Computed values

| Formula | System | Functional | Remark | ¹⁷O quadrupolar coupling constant C_Q [MHz] |
|---|---|---|---|---|
| low-density a-InGaZnO₄ (ρ = 5.53 g/cm³) | O atom (bonded to 1 In and 3 Zn; 2.75 Å from the defect) at interstitial H (charge -1; as H on metal; nearest metals Zn at 1.6 Å, Zn at 1.7 Å, Zn at 2.9 Å, Zn at 3.1 Å and In at 3.3 Å) | LAK on r²SCAN geometries | such values missed their lab check; a learned potential made the glass; usually not the lowest form at this charge | 3.47 |